r2SCAN+rVV10 run on C14 Laves phase NbFe2 (P63/mmc) finished: mean atomic volume = 13.6 Å^3/atom
HSE06 hybrid DFT run on NaTi2Ge2NOF18 (P-1) finished: theoretical Eg = 5.39 eV
r2SCAN meta-GGA run on GdWC2 (Pnma) finished: E_f = -0.32 eV atom⁻¹
r2SCAN+rVV10 run on In2Ge3Sb2 (Imm2) finished: E_f = -0.03 eV atom⁻¹
HSEsol run on CsBe(SO4)F (P213) finished: mean atomic volume = 15.3 Å^3/atom
r2SCAN+rVV10 run on BiIrSbO7 (P-1) finished: theoretical Eg = 0.46 eV
DFT (PBEsol) run on Sc2WOs4IrB2 (P4/mbm) finished: volumetric mass density = 15.42 g/cm3, E_compound − E_competing phases = 43 meV/atom, DOS(EF) = 0.42 per eV per atom
r2SCAN meta-GGA run on K2LiMnH6 (Fm-3m) finished: largest atom-resolved magnetic moment = 3.10 Bohr magnetons, magnetization = 0.38 T, Fermi-level spin polarization magnitude = 100 %, energy change from FM to the most stable non-FM ordering = 60 meV per magnetic atom
r2SCAN with spin-orbit coupling, self-consistent run on Y4Co19Ir (P-6m2) finished: MCA constant K from self-consistent r2SCAN calculations = 6.84 MJ/m³, magnetocrystalline anisotropy energy (MAE) per magnetic atom from self-consistent r²SCAN calculations = 0.757 meV
r2SCAN meta-GGA run on Li6Nb4Mn5H30 (C2/m) (remark: the magnetic order is undecided) finished: largest atom-resolved magnetic moment = 0.18 Bohr magnetons, magnetization = 0.04 T, Fermi-level spin polarization magnitude = 99 %, energy change from FM to the most stable non-FM ordering = 0.0 meV per magnetic atom
r2SCAN meta-GGA run on SrSi6 (Cmcm) finished: magnetization M = 0.00 μ_B/atom
r2SCAN+U+rVV10 run on Fe9(OH)27·5H2O (P1) finished: magnetization allowing for noncollinear spins = 0.02 T, ΔE = E(FM) − E(lowest order, noncollinear included) = 119 meV per magnetic atom
r2SCAN meta-GGA run on CrRu4Ga2Al (I41/amd) finished: G = 105 GPa, Young modulus = 271 GPa
r2SCAN meta-GGA run on CoAuO2 (R-3m), temperature: 600, phases: crystal finished: AIMD crystal volume at 600 K = 11.13 Å^3/atom
r2SCAN meta-GGA run on K3(TeO3)I (P3) finished: mean atomic volume = 31.6 Å^3/atom
r2SCAN meta-GGA run on Cr7N (P4/mmm) finished: mean atomic volume = 13.5 Å^3/atom
r2SCAN+rVV10 run on AgSbO2(OH)2 (P21/c) finished: volumetric mass density = 5.86 g/cm3, E_compound − E_competing phases = 23 meV/atom, atomisation energy per atom = 3.88 eV atom⁻¹
r2SCAN+rVV10 run on CrRuTe3 (Pmn21) finished: volumetric mass density = 7.78 g/cm3, E_compound − E_competing phases = 58 meV/atom, atomisation energy per atom = 3.95 eV atom⁻¹, DOS(EF) = 0.21 per eV per atom
the learned potential PET-MAD, at its own relaxed structure and not DFT's run on CuF (P3121) finished: volume after relaxation with a machine learning potential = 12.48 Å^3/atom, formation energy ΔEf with structures relaxed and evaluated by a machine-learned interatomic potential = -1.130 eV atom⁻¹, ΔE_MLIP vs. competing phases (all phases MLIP-relaxed) = 146 meV/atom
r2SCAN meta-GGA run on (102) MnFeN2 surface (I-42d) finished: specific surface energy = 1.57 J m⁻²
r2SCAN meta-GGA run on La5YGe4 (P4/mmm) (remark: the magnetic order is undecided) finished: magnetization M = 0.00 μ_B/atom
r2SCAN meta-GGA run on HgTeS3 (P21) (remark: the crystal is unstable) finished: −ΔE_rxn for O2 uptake = 3.69 eV per molecule
r2SCAN meta-GGA run on AlSi (Cmmm) finished: volumetric mass density = 2.58 g/cm3, E_compound − E_competing phases = 100 meV/atom, atomisation energy per atom = 4.03 eV atom⁻¹, DOS(EF) = 0.27 per eV per atom
r2SCAN meta-GGA run on W3Fe7Si2 (P3m1) finished: mean atomic volume = 12.4 Å^3/atom